Calculated properties

According to r2SCAN, Lu5Ge3O (P63/mcm) has a lightness (L*) of 70, a CIELAB a* (+ red, − green) of 1, a CIELAB b* of -4 and a CIELAB chroma C* of 4.

At the r2SCAN level, CaNbO₃ (R3c) shows a hydrostatic bulk modulus of 153 GPa.

According to r²SCAN+rVV10, KNaTcBr₆ (P3̄1c) has a distance to the convex hull of 44 meV/atom, a cohesion energy of 3.10 eV atom⁻¹ and a mass per unit volume of 3.65 g/cc.

According to r²SCAN+rVV10, C14H10CdN2O5 (P2/c) has an average QTAIM charge of N of -0.49 e, an average QTAIM charge of H of 0.20 e, an average QTAIM charge of Cd of 1.42 e, an average QTAIM charge of C of 0.28 e and an average QTAIM charge of O of -1.26 e.

According to r2SCAN, Ca₂Pt₃Ge (R3̄m) has a Fermi-level density of states g(E_F) in the presence of SOC of 0.47 per eV per atom.

According to r2SCAN, ErRu₂Si₂ (I4/mmm) has a V_zz at the Ru nucleus of 6.25 ×10²¹ V/m², a Ru-site field-gradient asymmetry parameter of 0.00, a magnitude of the Ru quadrupole coupling constant of 69.5 MHz, a highest zero-field quadrupole resonance frequency of the Ru nuclei of 20.9 MHz, a V_zz at the Si nucleus of 2.00 ×10²¹ V/m² and a Si-site field-gradient asymmetry parameter of 0.00.

At the r2SCAN level, silver(II,III) oxide (P2₁/c) shows a density of states at the Fermi level of 0.38 per eV per atom.

According to r2SCAN, Zr₅GeSb₃ (P6₃/mcm) has an E_f of -0.89 eV atom⁻¹.

At the r²SCAN+rVV10 level, LaPd4Bi4 (I4/m) shows a cell volume per atom of 24.9 Å3/atom.

According to HSE06, NaVO₂(IO₃)₂·H₂O (P2₁) has a theoretical min. direct gap of 4.50 eV, a theoretical energy gap including spin-orbit interaction of 4.40 eV and a theoretical lowest direct energy gap with spin–orbit effects of 4.48 eV.

At the r2SCAN level, rubidium peroxide (Cmce) shows an energy separation between the two highest valence bands of 0.00 eV.

At the r2SCAN level, Ti3NiPd3As4 (Pm) shows a shear modulus μ of 52.7 GPa, an E-modulus of 140 GPa, a ν of 0.33, a mass per unit volume of 7.68 g/cc, a hydrostatic bulk modulus of 138 GPa and a universal anisotropy index A^U of 0.28.

According to r2SCAN, brannerite-type ZnV2O6 (C2/m) has a bulk-to-shear modulus ratio of 1.62, a P-wave velocity V_P of 5.04 km/s, a speed of sound (transverse waves) of 2.93 km/s, an average sound speed v_avg of 3.25 km/s, a Debye characteristic temperature of 433 K and a κ_min of 1.2 W/mK.

According to r2SCAN, BaAg2TiF8 (P2/m) has an energy separation between the two highest valence bands of 0.31 eV.

At the r2SCAN level, RhPtAl (I4mm) shows a cell volume per atom of 14.0 Å3/atom.

According to HSE06, InPSe₂S₂ (P1) has a theoretical min. direct gap of 3.09 eV and a theoretical energy gap including spin-orbit interaction of 2.87 eV.